Calculated properties

DFT-PBE run on F4 Pb1 Sr1 (R-3m), +1% biaxial strain parallel to (0001) finished: energy relative to the unstrained cell = 0.702 meV/atom, mean in-plane stress, positive in tension = 0.932 GPa
MACE-MPA-0 (machine-learned potential) run on Bi1 Ca2 O6 Sc1 (P4/mmm) finished: formation energy = -2.4 eV per atom